Calculated properties

* cubic YPo in Fm$\bar{3}$m, #225, (10$\bar{1}$0) surface plane, 5.1-Å-thick slab: DFT-HSE06 ionization energy 3.74 eV
* cubic RhZrAs in F$\bar{4}$3m, #216, (1 1 0) surface plane, 10.7-Å-thick slab: DFT-r2SCAN ionization energy 3.85 eV
* orthorhombic CsC in Pnma, #62, (0 1 0) surface plane, 7.4-Å-thick slab: DFT-r2SCAN (remark: doubtful: the cells may differ in a second way, such as a distortion that only some of them made, so their differences needn't come from the stated change) ionization energy 2.98 eV
* tetragonal GaZn$_2$PN$_4$ in I$\bar{4}$, #82, (1 0 0) surface plane, 11.1-Å-thick slab: vdW-DF2 ionization energy 6.63 eV
* KNaZnSe2 in C2/c, (001) surface, 8.1 Å film: DFT (LDA) ionization energy 4.49 eV
* orthorhombic CdSrRaSb$_2$ in Cmc2$_1$, #36, (1 1 0) surface plane, 9.4-Å-thick slab: LAK ionization energy 3.14 eV
* Cd4S3Te in R3m, (11-20) surface, 10.6 Å film: BLYP+D3 ionization energy 4.96 eV
* tetragonal Zn$_2$CdMg$_2$Se$_5$ in I$\bar{4}$m2, #119, (1 0 0) surface plane, 8.2-Å-thick slab: r²SCAN-L ionization energy 5.85 eV